Relaxed structures from a DFT study of Cu(CF3C(O)CC(CF3)O)(vtms) adsorbed on Al/Cu-terminated η2-CuAl(001) (axes b < c < a)

They can include metastable forms and reference structures, such as a clean host or a free molecule. Learned potentials proposed many of the starting structures, and made any amorphous part.

A slab (Al72C10Cu67F6H12O2Si), relaxed in rev-vdW-DF2 with the first 96 atoms held:
170
Lattice="12.7364 0 0 -3.9308 11.6078 0 0 0 30" pbc="T T F"
Al 2.988 1.012 6
Al 9.356 1.012 6
Cu 0.957 2.48 6.026
Cu 7.325 2.48 6.026
Al 1.677 4.881 6
Al 8.045 4.881 6
Cu -0.354 6.35 6.026
Cu 6.015 6.35 6.026
Al 0.367 8.75 6
Al 6.735 8.75 6
Cu -1.664 10.219 6.026
Cu 4.704 10.219 6.026
Al 0.236 0.08 6.053
Al 6.604 0.08 6.053
Al -1.074 3.949 6.053
Al 5.294 3.949 6.053
Al -2.385 7.819 6.053
Al 3.984 7.819 6.053
Cu 3.058 3.192 7.314
Cu 9.426 3.192 7.314
Cu 1.748 7.061 7.314
Cu 8.116 7.061 7.314
Cu 0.438 10.931 7.314
Cu 6.806 10.931 7.314
Cu 5.284 1.789 7.399
Cu 11.652 1.789 7.399
Cu 3.973 5.659 7.399
Cu 10.341 5.659 7.399
Cu 2.663 9.528 7.399
Cu 9.031 9.528 7.399
Al 0.909 2.464 8.638
Al 7.277 2.464 8.638
Al -0.401 6.334 8.638
Al 5.967 6.334 8.638
Al -1.711 10.203 8.638
Al 4.657 10.203 8.638
Al 3.487 1.181 8.86
Al 9.855 1.181 8.86
Al 2.177 5.05 8.86
Al 8.545 5.05 8.86
Al 0.866 8.919 8.86
Al 7.235 8.919 8.86
Al 4.754 3.767 9.083
Al 11.123 3.767 9.083
Al 3.444 7.636 9.083
Al 9.812 7.636 9.083
Al 2.134 11.505 9.083
Al 8.502 11.505 9.083
Cu 1.69 0.572 10.321
Cu 8.059 0.572 10.321
Cu 0.38 4.442 10.321
Cu 6.748 4.442 10.321
Cu -0.93 8.311 10.321
Cu 5.438 8.311 10.321
Cu 2.605 3.039 10.406
Cu 8.974 3.039 10.406
Cu 1.295 6.908 10.406
Cu 7.663 6.908 10.406
Cu -0.015 10.777 10.406
Cu 6.353 10.777 10.406
Al 3.986 1.35 11.72
Al 10.354 1.35 11.72
Al 0.37 2.282 11.668
Al 6.738 2.282 11.668
Cu 4.707 3.75 11.694
Cu 11.075 3.75 11.694
Al 2.676 5.219 11.72
Al 9.044 5.219 11.72
Al -0.941 6.151 11.668
Al 5.427 6.151 11.668
Cu 3.397 7.62 11.694
Cu 9.765 7.62 11.694
Al 1.366 9.088 11.72
Al 7.734 9.088 11.72
Al -2.251 10.02 11.668
Al 4.117 10.02 11.668
Cu 2.086 11.489 11.694
Cu 8.455 11.489 11.694
Cu 1.75 0.593 12.982
Cu 8.119 0.593 12.982
Cu 0.44 4.462 12.982
Cu 6.808 4.462 12.982
Cu -0.87 8.331 12.982
Cu 5.498 8.331 12.982
Cu 2.666 3.059 13.067
Cu 9.034 3.059 13.067
Cu 1.355 6.928 13.067
Cu 7.723 6.928 13.067
Cu 0.045 10.798 13.067
Cu 6.413 10.798 13.067
Al 4.659 3.734 14.305
Al 11.028 3.734 14.305
Al 3.349 7.604 14.305
Al 9.717 7.604 14.305
Al 2.039 11.473 14.305
Al 8.407 11.473 14.305
Al 7.213 2.44 14.539
Al -0.467 6.325 14.525
Al 5.906 6.315 14.538
Al 4.6 10.184 14.546
Al 0.886 2.451 14.585
Al -1.74 10.195 14.619
Al 3.456 1.17 14.724
Al 2.131 5.059 14.739
Al 9.791 1.161 14.758
Al 8.482 5.026 14.758
Al 0.823 8.887 14.756
Al 7.195 8.904 14.768
Cu 11.81 1.789 16.035
Cu 10.505 5.69 16.037
Cu 1.243 0.439 16.135
Cu 5.434 1.849 16.072
Cu -0.061 4.285 16.1
Cu 4.131 5.715 16.068
Cu 2.813 9.595 16.078
Cu 7.593 0.414 16.163
Cu 6.275 4.27 16.155
Cu -1.409 8.177 16.195
Cu 4.975 8.169 16.172
Cu 9.18 9.624 16.15
Al 10.392 3.486 17.128
Al 9.064 7.31 17.135
Al 1.313 11.252 17.145
Cu 3.298 1.165 17.212
Al 3.95 3.509 17.165
Cu 2.013 5.01 17.241
Al 2.681 7.389 17.152
Cu 9.742 1.108 17.276
Al 7.717 2.586 17.309
Cu 8.386 4.959 17.265
Al 0.017 6.468 17.294
Al 6.387 6.465 17.304
Cu 0.696 8.876 17.258
Cu 7.048 8.9 17.274
Al 5.126 10.389 17.309
Al 1.204 2.624 17.522
Al -1.346 10.344 17.562
Al 7.938 11.362 17.622
Cu 8.943 9.135 18.754
O 0.127 2.718 19.058
O -2.052 10.29 19.29
C 0.202 0.375 19.382
H -1.772 5.672 19.48
C -0.268 1.67 19.709
H -0.838 7.2 19.668
C -2.57 11.429 19.794
H 7.976 7.006 19.96
C -1.323 6.368 20.208
F 10.483 2.828 20.376
C 8.614 7.766 20.437
H 6.96 9.17 20.444
C 8.012 8.986 20.68
C 11.418 1.925 20.776
H -0.548 5.822 20.77
F 3.487 0.003 20.861
C 2.206 0.426 20.917
F 2.224 1.781 20.881
F 10.78 0.789 21.133
H 8.498 9.747 21.297
Si 10.109 7.07 21.367
H 8.911 4.912 21.741
H -1.325 9.139 21.834
F -0.739 2.438 21.896
F 1.714 0.072 22.138
C 9.388 5.664 22.388
C -1.835 8.38 22.444
H 10.182 5.155 22.957
H 8.634 6.03 23.101
H -1.077 7.911 23.091
H -2.559 8.89 23.095

A slab (Al72C10Cu67F6H12O2Si), relaxed in rev-vdW-DF2 with the first 96 atoms held:
170
Lattice="12.7364 0 0 -3.9308 11.6078 0 0 0 30" pbc="T T F"
Al 2.988 1.012 6
Al 9.356 1.012 6
Cu 0.957 2.48 6.026
Cu 7.325 2.48 6.026
Al 1.677 4.881 6
Al 8.045 4.881 6
Cu -0.354 6.35 6.026
Cu 6.015 6.35 6.026
Al 0.367 8.75 6
Al 6.735 8.75 6
Cu -1.664 10.219 6.026
Cu 4.704 10.219 6.026
Al 0.236 0.08 6.053
Al 6.604 0.08 6.053
Al -1.074 3.949 6.053
Al 5.294 3.949 6.053
Al -2.385 7.819 6.053
Al 3.984 7.819 6.053
Cu 3.058 3.192 7.314
Cu 9.426 3.192 7.314
Cu 1.748 7.061 7.314
Cu 8.116 7.061 7.314
Cu 0.438 10.931 7.314
Cu 6.806 10.931 7.314
Cu 5.284 1.789 7.399
Cu 11.652 1.789 7.399
Cu 3.973 5.659 7.399
Cu 10.341 5.659 7.399
Cu 2.663 9.528 7.399
Cu 9.031 9.528 7.399
Al 0.909 2.464 8.638
Al 7.277 2.464 8.638
Al -0.401 6.334 8.638
Al 5.967 6.334 8.638
Al -1.711 10.203 8.638
Al 4.657 10.203 8.638
Al 3.487 1.181 8.86
Al 9.855 1.181 8.86
Al 2.177 5.05 8.86
Al 8.545 5.05 8.86
Al 0.866 8.919 8.86
Al 7.235 8.919 8.86
Al 4.754 3.767 9.083
Al 11.123 3.767 9.083
Al 3.444 7.636 9.083
Al 9.812 7.636 9.083
Al 2.134 11.505 9.083
Al 8.502 11.505 9.083
Cu 1.69 0.572 10.321
Cu 8.059 0.572 10.321
Cu 0.38 4.442 10.321
Cu 6.748 4.442 10.321
Cu -0.93 8.311 10.321
Cu 5.438 8.311 10.321
Cu 2.605 3.039 10.406
Cu 8.974 3.039 10.406
Cu 1.295 6.908 10.406
Cu 7.663 6.908 10.406
Cu -0.015 10.777 10.406
Cu 6.353 10.777 10.406
Al 3.986 1.35 11.72
Al 10.354 1.35 11.72
Al 0.37 2.282 11.668
Al 6.738 2.282 11.668
Cu 4.707 3.75 11.694
Cu 11.075 3.75 11.694
Al 2.676 5.219 11.72
Al 9.044 5.219 11.72
Al -0.941 6.151 11.668
Al 5.427 6.151 11.668
Cu 3.397 7.62 11.694
Cu 9.765 7.62 11.694
Al 1.366 9.088 11.72
Al 7.734 9.088 11.72
Al -2.251 10.02 11.668
Al 4.117 10.02 11.668
Cu 2.086 11.489 11.694
Cu 8.455 11.489 11.694
Cu 1.75 0.593 12.982
Cu 8.119 0.593 12.982
Cu 0.44 4.462 12.982
Cu 6.808 4.462 12.982
Cu -0.87 8.331 12.982
Cu 5.498 8.331 12.982
Cu 2.666 3.059 13.067
Cu 9.034 3.059 13.067
Cu 1.355 6.928 13.067
Cu 7.723 6.928 13.067
Cu 0.045 10.798 13.067
Cu 6.413 10.798 13.067
Al 4.659 3.734 14.305
Al 11.028 3.734 14.305
Al 3.349 7.604 14.305
Al 9.717 7.604 14.305
Al 2.039 11.473 14.305
Al 8.407 11.473 14.305
Al 7.213 2.44 14.538
Al -0.465 6.324 14.528
Al 5.906 6.315 14.536
Al 4.602 10.184 14.546
Al 0.884 2.451 14.585
Al -1.741 10.195 14.617
Al 3.457 1.17 14.723
Al 2.13 5.059 14.741
Al 9.793 1.162 14.758
Al 8.481 5.027 14.759
Al 0.823 8.886 14.756
Al 7.197 8.904 14.767
Cu 11.811 1.791 16.039
Cu 10.503 5.692 16.037
Cu 1.242 0.438 16.138
Cu 5.434 1.849 16.072
Cu -0.063 4.285 16.107
Cu 4.131 5.715 16.067
Cu 2.815 9.593 16.076
Cu 7.594 0.413 16.163
Cu 6.275 4.269 16.154
Cu -1.406 8.176 16.187
Cu 4.976 8.169 16.172
Cu 9.181 9.623 16.153
Al 10.387 3.488 17.123
Al 9.068 7.314 17.146
Al 1.313 11.249 17.139
Cu 3.299 1.163 17.208
Al 3.951 3.51 17.165
Cu 2.013 5.012 17.242
Al 2.684 7.39 17.152
Cu 9.743 1.105 17.274
Al 7.716 2.586 17.308
Cu 8.384 4.962 17.267
Al 0.015 6.471 17.3
Al 6.386 6.464 17.3
Cu 0.696 8.874 17.259
Cu 7.05 8.9 17.271
Al 5.125 10.386 17.311
Al 1.21 2.625 17.52
Al -1.348 10.338 17.556
Al 7.943 11.364 17.62
Cu 8.919 9.136 18.78
O 0.161 2.711 19.075
O -2.049 10.273 19.285
C 0.213 0.367 19.392
H -1.776 5.837 19.4
C -0.251 1.663 19.716
C -2.561 11.414 19.796
H 7.723 7.137 19.948
H -0.95 7.36 19.88
F 10.421 2.736 20.272
C -1.438 6.445 20.256
C 8.447 7.796 20.45
F 3.559 0.406 20.51
H 6.982 9.396 20.496
C 8.001 9.071 20.73
C 11.404 1.925 20.75
H -0.694 5.857 20.818
C 2.259 0.374 20.896
H 8.629 4.722 21.124
F 10.83 0.778 21.173
F 1.916 1.625 21.268
Si 9.842 6.888 21.36
H 8.576 9.746 21.37
F -0.815 2.553 21.84
C 9.017 5.313 21.969
F -1.734 11.2 22.011
H -1.755 8.833 22.437
H 9.733 4.682 22.516
H 8.175 5.539 22.641
C -2.278 7.933 22.788
H -1.566 7.349 23.391
H 9.638 8.249 23.45

A slab (Al72C10Cu67F6H12O2Si), relaxed in rev-vdW-DF2 with the first 96 atoms held:
170
Lattice="12.7364 0 0 -3.9308 11.6078 0 0 0 30" pbc="T T F"
Al 2.988 1.012 6
Al 9.356 1.012 6
Cu 0.957 2.48 6.026
Cu 7.325 2.48 6.026
Al 1.677 4.881 6
Al 8.045 4.881 6
Cu -0.354 6.35 6.026
Cu 6.015 6.35 6.026
Al 0.367 8.75 6
Al 6.735 8.75 6
Cu -1.664 10.219 6.026
Cu 4.704 10.219 6.026
Al 0.236 0.08 6.053
Al 6.604 0.08 6.053
Al -1.074 3.949 6.053
Al 5.294 3.949 6.053
Al -2.385 7.819 6.053
Al 3.984 7.819 6.053
Cu 3.058 3.192 7.314
Cu 9.426 3.192 7.314
Cu 1.748 7.061 7.314
Cu 8.116 7.061 7.314
Cu 0.438 10.931 7.314
Cu 6.806 10.931 7.314
Cu 5.284 1.789 7.399
Cu 11.652 1.789 7.399
Cu 3.973 5.659 7.399
Cu 10.341 5.659 7.399
Cu 2.663 9.528 7.399
Cu 9.031 9.528 7.399
Al 0.909 2.464 8.638
Al 7.277 2.464 8.638
Al -0.401 6.334 8.638
Al 5.967 6.334 8.638
Al -1.711 10.203 8.638
Al 4.657 10.203 8.638
Al 3.487 1.181 8.86
Al 9.855 1.181 8.86
Al 2.177 5.05 8.86
Al 8.545 5.05 8.86
Al 0.866 8.919 8.86
Al 7.235 8.919 8.86
Al 4.754 3.767 9.083
Al 11.123 3.767 9.083
Al 3.444 7.636 9.083
Al 9.812 7.636 9.083
Al 2.134 11.505 9.083
Al 8.502 11.505 9.083
Cu 1.69 0.572 10.321
Cu 8.059 0.572 10.321
Cu 0.38 4.442 10.321
Cu 6.748 4.442 10.321
Cu -0.93 8.311 10.321
Cu 5.438 8.311 10.321
Cu 2.605 3.039 10.406
Cu 8.974 3.039 10.406
Cu 1.295 6.908 10.406
Cu 7.663 6.908 10.406
Cu -0.015 10.777 10.406
Cu 6.353 10.777 10.406
Al 3.986 1.35 11.72
Al 10.354 1.35 11.72
Al 0.37 2.282 11.668
Al 6.738 2.282 11.668
Cu 4.707 3.75 11.694
Cu 11.075 3.75 11.694
Al 2.676 5.219 11.72
Al 9.044 5.219 11.72
Al -0.941 6.151 11.668
Al 5.427 6.151 11.668
Cu 3.397 7.62 11.694
Cu 9.765 7.62 11.694
Al 1.366 9.088 11.72
Al 7.734 9.088 11.72
Al -2.251 10.02 11.668
Al 4.117 10.02 11.668
Cu 2.086 11.489 11.694
Cu 8.455 11.489 11.694
Cu 1.75 0.593 12.982
Cu 8.119 0.593 12.982
Cu 0.44 4.462 12.982
Cu 6.808 4.462 12.982
Cu -0.87 8.331 12.982
Cu 5.498 8.331 12.982
Cu 2.666 3.059 13.067
Cu 9.034 3.059 13.067
Cu 1.355 6.928 13.067
Cu 7.723 6.928 13.067
Cu 0.045 10.798 13.067
Cu 6.413 10.798 13.067
Al 4.659 3.734 14.305
Al 11.028 3.734 14.305
Al 3.349 7.604 14.305
Al 9.717 7.604 14.305
Al 2.039 11.473 14.305
Al 8.407 11.473 14.305
Al 0.843 2.447 14.537
Al -0.47 6.305 14.527
Al 5.915 6.307 14.545
Al -1.768 10.193 14.528
Al 3.455 1.168 14.733
Al 7.299 2.42 14.665
Al 0.812 8.894 14.74
Al 7.22 8.911 14.688
Al 4.666 10.254 14.654
Al 9.815 1.169 14.767
Al 2.131 5.04 14.765
Al 8.502 5.038 14.761
Cu 6.316 4.279 16.015
Cu 5.013 8.171 16.024
Cu 2.811 9.565 16.022
Cu 9.204 9.598 16.047
Cu 11.811 1.834 16.082
Cu 5.423 1.909 16.108
Cu 4.153 5.698 16.091
Cu 10.502 5.699 16.069
Cu -1.4 8.156 16.141
Cu 1.215 0.433 16.155
Cu -0.083 4.296 16.164
Cu 7.582 0.4 16.275
Al 10.3 3.457 17.125
Al 9.049 7.376 17.135
Cu 7.086 8.871 17.142
Al 1.387 11.268 17.127
Cu 3.326 1.157 17.211
Cu 0.705 8.898 17.235
Al 7.693 11.214 17.155
Cu 9.687 1.038 17.29
Al 1.385 2.668 17.27
Cu 8.36 4.982 17.252
Cu 2.044 5.073 17.277
Al 0.077 6.521 17.262
Al -1.288 10.365 17.288
Al 6.399 6.52 17.378
Al 2.828 7.53 17.442
Al 4.06 3.58 17.525
Al 4.864 10.136 17.703
Al 7.729 2.491 17.79
Cu 4.126 6.043 18.715
C 7.247 4.94 19.051
O 6.226 5.972 19.083
C 6.85 3.531 19.26
O 4.411 3.753 19.335
H 2.419 8.341 19.348
C 5.589 3.106 19.54
C 3.469 7.953 19.454
C 4.423 9.172 19.461
F 6.29 0.791 19.772
H 5.426 8.854 19.805
F 4.157 1.219 20.024
F 8.739 6.614 19.964
C 8.267 5.333 20.128
C 5.396 1.743 20.206
F 9.357 4.521 20.153
H 4.073 9.933 20.183
H 2.231 4.971 20.569
H 0.957 6.217 20.597
C 1.869 5.863 21.105
Si 3.175 7.219 21.21
F 7.728 5.301 21.372
F 5.571 1.849 21.544
H 5.062 5.607 21.564
H 1.59 9.072 21.793
H 5.577 7.265 21.916
C 4.738 6.559 22.006
H 1.579 5.543 22.12
C 2.485 8.626 22.257
H 3.222 9.429 22.407
H 4.555 6.39 23.079
H 2.194 8.253 23.252

A slab (Al72C10Cu67F6H12O2Si), relaxed in rev-vdW-DF2 with the first 96 atoms held:
170
Lattice="12.7364 0 0 -3.9308 11.6078 0 0 0 30" pbc="T T F"
Al 2.988 1.012 6
Al 9.356 1.012 6
Cu 0.957 2.48 6.026
Cu 7.325 2.48 6.026
Al 1.677 4.881 6
Al 8.045 4.881 6
Cu -0.354 6.35 6.026
Cu 6.015 6.35 6.026
Al 0.367 8.75 6
Al 6.735 8.75 6
Cu -1.664 10.219 6.026
Cu 4.704 10.219 6.026
Al 0.236 0.08 6.053
Al 6.604 0.08 6.053
Al -1.074 3.949 6.053
Al 5.294 3.949 6.053
Al -2.385 7.819 6.053
Al 3.984 7.819 6.053
Cu 3.058 3.192 7.314
Cu 9.426 3.192 7.314
Cu 1.748 7.061 7.314
Cu 8.116 7.061 7.314
Cu 0.438 10.931 7.314
Cu 6.806 10.931 7.314
Cu 5.284 1.789 7.399
Cu 11.652 1.789 7.399
Cu 3.973 5.659 7.399
Cu 10.341 5.659 7.399
Cu 2.663 9.528 7.399
Cu 9.031 9.528 7.399
Al 0.909 2.464 8.638
Al 7.277 2.464 8.638
Al -0.401 6.334 8.638
Al 5.967 6.334 8.638
Al -1.711 10.203 8.638
Al 4.657 10.203 8.638
Al 3.487 1.181 8.86
Al 9.855 1.181 8.86
Al 2.177 5.05 8.86
Al 8.545 5.05 8.86
Al 0.866 8.919 8.86
Al 7.235 8.919 8.86
Al 4.754 3.767 9.083
Al 11.123 3.767 9.083
Al 3.444 7.636 9.083
Al 9.812 7.636 9.083
Al 2.134 11.505 9.083
Al 8.502 11.505 9.083
Cu 1.69 0.572 10.321
Cu 8.059 0.572 10.321
Cu 0.38 4.442 10.321
Cu 6.748 4.442 10.321
Cu -0.93 8.311 10.321
Cu 5.438 8.311 10.321
Cu 2.605 3.039 10.406
Cu 8.974 3.039 10.406
Cu 1.295 6.908 10.406
Cu 7.663 6.908 10.406
Cu -0.015 10.777 10.406
Cu 6.353 10.777 10.406
Al 3.986 1.35 11.72
Al 10.354 1.35 11.72
Al 0.37 2.282 11.668
Al 6.738 2.282 11.668
Cu 4.707 3.75 11.694
Cu 11.075 3.75 11.694
Al 2.676 5.219 11.72
Al 9.044 5.219 11.72
Al -0.941 6.151 11.668
Al 5.427 6.151 11.668
Cu 3.397 7.62 11.694
Cu 9.765 7.62 11.694
Al 1.366 9.088 11.72
Al 7.734 9.088 11.72
Al -2.251 10.02 11.668
Al 4.117 10.02 11.668
Cu 2.086 11.489 11.694
Cu 8.455 11.489 11.694
Cu 1.75 0.593 12.982
Cu 8.119 0.593 12.982
Cu 0.44 4.462 12.982
Cu 6.808 4.462 12.982
Cu -0.87 8.331 12.982
Cu 5.498 8.331 12.982
Cu 2.666 3.059 13.067
Cu 9.034 3.059 13.067
Cu 1.355 6.928 13.067
Cu 7.723 6.928 13.067
Cu 0.045 10.798 13.067
Cu 6.413 10.798 13.067
Al 4.659 3.734 14.305
Al 11.028 3.734 14.305
Al 3.349 7.604 14.305
Al 9.717 7.604 14.305
Al 2.039 11.473 14.305
Al 8.407 11.473 14.305
Al 0.853 2.428 14.549
Al 7.224 2.452 14.539
Al -0.473 6.278 14.507
Al 5.904 6.301 14.537
Al -1.752 10.217 14.57
Al 4.676 10.218 14.63
Al 3.428 1.198 14.74
Al 0.841 8.884 14.72
Al 7.228 8.875 14.73
Al 9.797 1.205 14.76
Al 2.123 5.038 14.767
Al 8.497 5.041 14.769
Cu -1.332 8.164 16.017
Cu 2.844 9.521 16.02
Cu 11.801 1.821 16.08
Cu 5.441 1.867 16.052
Cu -0.074 4.261 16.14
Cu 4.116 5.749 16.091
Cu 10.502 5.746 16.096
Cu 5.023 8.164 16.082
Cu 9.219 9.557 16.078
Cu 1.208 0.385 16.204
Cu 7.593 0.407 16.154
Cu 6.298 4.302 16.169
Al 1.281 11.24 17.019
Cu 3.312 1.123 17.233
Al 4.006 3.52 17.158
Al 10.371 3.505 17.153
Al 0.095 6.464 17.227
Cu 0.744 8.798 17.204
Cu 7.107 8.861 17.217
Al 7.712 11.21 17.177
Cu 9.68 1.071 17.28
Al 1.328 2.596 17.326
Al 7.712 2.61 17.31
Cu 2.039 4.992 17.277
Cu 8.426 5.036 17.275
Al 6.475 6.519 17.263
Al 9.292 7.49 17.522
Al -1.341 10.292 17.476
Al 2.901 7.37 17.633
Al 4.905 10.26 17.624
Cu 2.602 9.813 18.523
O 10.009 7.774 19.14
C -1.039 9.483 19.343
H 5.401 9.117 19.357
C 3.626 7.931 19.51
C 4.326 9.31 19.578
H 4.343 7.108 19.697
C -1.759 8.398 19.768
O 1.145 10.339 19.947
C -0.086 10.206 20.134
H 8.442 0.974 20.227
H 2.83 7.83 20.265
H 6.761 0.545 20.647
F 3.181 0.798 20.731
F -0.892 6.389 20.68
C 7.808 0.474 20.978
C -1.373 7.619 21.026
H 6.854 10.757 20.96
Si 4.41 10.293 21.215
C -0.639 11.149 21.245
C 6.224 10.28 21.729
F -1.857 10.782 21.69
F -2.431 7.421 21.839
F -0.403 8.229 21.754
H 7.904 1.034 21.922
H 6.595 9.253 21.873
H 2.297 9.412 22.229
F 0.194 11.209 22.3
C 3.355 9.454 22.522
H 3.7 8.427 22.718
H 6.38 10.829 22.671
H 3.415 10.014 23.468
